First-principles data

r2SCAN meta-GGA gives Au15 Sb2 Sr2 [R3̄m] a Vzz at the Sr nucleus of 4.28 ×10²¹ V/m², an EFG asymmetry parameter η at the Sr site of 0.00, a Sr quadrupolar coupling constant CQ (absolute value) of 31.6 MHz, a max. NQR freq. (Sr) of 5.26 MHz, a Vzz at the Sb nucleus of -5.01 ×10²¹ V/m² and an EFG asymmetry parameter η at the Sb site of 0.00.

r2SCAN meta-GGA gives K2Br3F6 [C2/c] a 3p orbital population per K atom (occupied states) of 6.0, a normalized first moment of the occupied K 3p projected density of states about EF of -11.71 eV, a 4p orbital population per Br atom (occupied states) of 4.3, a normalized first moment of the occupied Br 4p projected density of states about EF of -2.84 eV, a 2p orbital population per F atom (occupied states) of 5.5 and a normalized first moment of the occupied F 2p projected density of states about EF of -3.84 eV.